DFT results

When BKMgO3 [C2/c, monoclinic] is calculated with DFT-r2SCAN, the theoretical minimum direct band gap is 5.105 eV.